Computed values

Calculations on Sr₂RuPbO₆ (space group I4/m) with DFT (PBE) (remark: doubtful: it includes the strain energy of another functional's geometry) yield an enthalpy of formation of -1.71 eV/atom.
Calculations on wurtzite GaN (space group P6₃mc) (+1.2% biaxial strain in the (0001) plane) with Stillinger-Weber (force field) yield a minimum optical phonon frequency ω_min at the Γ point (imaginary modes negative) of 171.2 cm-1.